Calculated properties

CrMn3O8 (No. 166) by r2SCAN+U+rVV10 -> cell volume per atom 10 Å^3/atom
Cr3GaTa2 (No. 166) by DFT-r2SCAN -> optical absorption per unit volume of a small spherical particle in water between 400 and 700 nm 11 μm²/μm³, optical absorption per unit volume of a small spherical particle in water between 700 and 1350 nm 3.6 μm²/μm³
K2Mg2SbAs (P4mm) by DFT-HSE06 -> calculated VBM–CBM gap 1.8 eV
YPt2In (P63/mmc) by DFT-r2SCAN -> ρλ figure of merit along the worst transport axis 16.8 ×10⁻¹⁶ Ω m²
K3BeZr6Cl15 (C2/c) by r2SCAN+rVV10 -> avg. Bader charge (K) 0.89 e, avg. Bader charge (Be) -1.31 e, avg. Bader charge (Zr) 1.64 e, avg. Bader charge (Cl) -0.75 e
Cl6Li2Mo (No. 148) by r2SCAN+U+rVV10 -> electric field gradient (EFG) Vzz at lithium nuclei -0.011 ×10²¹ V/m², asymmetry parameter η of the Li EFG tensor 0.00, magnitude of the Li quadrupole coupling constant 0.011 MHz, highest zero-field quadrupole resonance frequency of the Li nuclei 0.005 MHz, electric field gradient (EFG) Vzz at molybdenum nuclei 16.2 ×10²¹ V/m², asymmetry parameter η of the Mo EFG tensor 0.00
AuGa2Nb (No. 123) by DFT-r2SCAN -> L* value 74, a* value 0.00, CIELAB b* 0.00, metric chroma C*ab 0.00
Si2Zr (No. 70) by DFT-r2SCAN -> avg. Bader charge (Zr) 1.38 e, avg. Bader charge (Si) -0.69 e
CaGe4Pd4Sc2 (No. 71) by DFT-r2SCAN -> bulk modulus B 122 GPa
Rb3PuCl7 (Cm) by r2SCAN+rVV10 -> net magnetization 0.4 Bohr magnetons per atom
CuLaNi4 (No. 187) by DFT-r2SCAN -> reflectivity (450 nm) 55 %, reflectivity (550 nm) 60 %, reflectivity (633 nm) 64 %, reflectivity (650 nm) 64 %
Nb14SbW (No. 65) by DFT-r2SCAN -> electric field gradient (EFG) Vzz at tungsten nuclei 28.2 ×10²¹ V/m², asymmetry parameter η of the W EFG tensor 0.13, electric field gradient (EFG) Vzz at antimony nuclei 7.29 ×10²¹ V/m², asymmetry parameter η of the Sb EFG tensor 0.89, magnitude of the Sb quadrupole coupling constant 95.7 MHz, highest zero-field quadrupole resonance frequency of the Sb nuclei 25.8 MHz
Li2ScInS4 (P2/m) by DFT-r2SCAN -> energy separation ΔE to the next valence band 0.00 eV
Pd4Pt3Rh (No. 25) by DFT-r2SCAN -> abs(m_spin) on Rh (SOC) 1.06 μ_B, net μ_spin (SOC) 2.92 μB per formula unit
Pd5In2Al (Pbam) by DFT-r2SCAN -> avg. Bader charge (Pd) -0.67 e, avg. Bader charge (In) 0.75 e, avg. Bader charge (Al) 1.82 e
Cl2F6NpRb (No. 71) by r2SCAN+rVV10 -> electron DOS effective mass 26 m₀, NC (300 K) 3.3e+21 cm^-3, CB1–CB2 separation within the CBM spin channel 0.23 eV, absolute energy difference between the majority- and minority-spin conduction band edges 0.59 eV, density of states effective mass of holes 25 m₀, effective valence band density of states (300 K) 3.1e+21 cm^-3